DFT results

compound  symmetry  method  result
YIr3Si2  P6/mmm  r²SCAN  V/N 16.1 Å3/atom
PdCu4Ag2In2  C2/m  PBEsol  density of states within about 0.2 eV of the Fermi energy 0.331 states/eV per atom
PdSiS  Pca21  r²SCAN  arithmetic mean of the Voigt and Reuss shear moduli 67.73 GPa; E_Hill 172.2 GPa; isotropic Poisson ratio (VRH) 0.272; polycrystalline longitudinal sound velocity 6.207 km s⁻¹; transverse wave speed cT in a polycrystalline solid 3.476 km s⁻¹
Pb5MgSeTe5  P3m1  PBEsol  hole effective mass (harmonic mean over directions) 0.122 m_e